Calculated properties

crystal & space group & system & method & result \\
\hline
half-Heusler VRuSb & - & - & r²SCAN & highest linear electro-optical (Pockels) coefficient 1.31 pm/V; max. electro-optic FOM (n³r) 181 pm/V; maximum n³r/ε with ε along the applied field 3.72 pm/V; refraction index 5.169 \\
trippkeite (copper(II) metaarsenite) & - & - & r²SCAN & % change in a per 1% change in cell volume 0.46; per cent change in c-axis length for a unit-cell volume change of 1 per cent 0.08 \\
AgAlGeSe$_{4}$ & I-4, #82 & - & r2SCAN+rVV10 & % change in a per 1% change in cell volume 0.40; per cent change in c-axis length for a unit-cell volume change of 1 per cent 0.20 \\
Cd$_{2}$SeS & I-42d, #122 & negative charge carriers (e⁻) & r2SCAN+SOC & thermoelectric power at 300 K and a carrier density of 1e+18 cm⁻³ -233 uV/K; thermoelectric power at 300 K and a carrier density of 1e+19 cm⁻³ -82 uV/K; thermoelectric power at 300 K and a carrier density of 1e+20 cm⁻³ -23 uV/K \\
Cr(SO$_{4}$)F & P-1, #2 & - & r2SCAN+U & constant-volume specific heat (Cv, 298 K) 0.677 J/g·K \\
Sr6Y2Al4O15 & C2 & - & r²SCAN & average vibrational frequency of the strontium atoms 127 cm^-1; average vibrational frequency of the yttrium atoms 208 cm^-1; average vibrational frequency of the aluminum atoms 491 cm^-1; average vibrational frequency of the oxygen atoms 402 cm^-1 \\
Ho2Se3 & Fddd & - & r2SCAN+rVV10 & root-mean-square displacement of holmium atoms along a at 298 K 0.094 Å; b-axis RMS displacement of Ho at 298 K 0.090 Å; rms thermal displacement of Ho atoms parallel to c at 298 K 0.089 Å; root-mean-square displacement of selenium atoms along a at 298 K 0.094 Å; b-axis RMS displacement of Se at 298 K 0.091 Å; rms thermal displacement of Se atoms parallel to c at 298 K 0.093 Å \\
Ba$_{2}$IrCu & R3m, #160 & - & PBEsol+SOC & T$_{c}$ (μ* = 0.10) 0.00 K; T$_{c}$ (μ* = 0.16) 0.00 K \\